Simulation summary

With r2SCAN+U+rVV10, we obtain for V3SeCl7 in #8 an electron mass (along c) of 3.8 m_e. Calculations on Y2PtGa in P4/mmm with DFT (r2SCAN) yield a reflectance (450 nm) of 45 %, a reflectance (550 nm) of 47 %, a reflectance (633 nm) of 52 % and a reflectance (650 nm) of 52 %. With r2SCAN+rVV10, we obtain for TiTe3 in P21/m a nearest neighbours (Te–Te) of 2.80 Å and a nearest neighbours (Ti–Te) of 2.82 Å. Calculations on Ti2RhCu in I4/mmm with DFT (r2SCAN) yield a mean Bader charge (Ti) of 1.37 e, a mean Bader charge (Rh) of -1.75 e and a mean Bader charge (Cu) of -0.98 e. Calculations on SrCaZn2F8 in I-4 with DFT (r2SCAN) yield a bulk modulus of 72 GPa. Calculations on YAlTeO6 in #163 with DFT (r2SCAN) yield an electron mass (in the ab plane) of 0.56 m_e and an electron mass (along c) of 0.80 m_e. With hybrid DFT (HSE06), we obtain for ZnSnSi2O6 in #15 a theoretical least direct gap of 4.35 eV, a theoretical band gap with spin-orbit coupling of 4.24 eV and a theoretical least direct gap with spin-orbit coupling of 4.33 eV. With DFT (r2SCAN), we obtain for LaPd15Bi4 in #123 a states at Fermi level with spin-orbit coupling of 0.57 per eV per atom.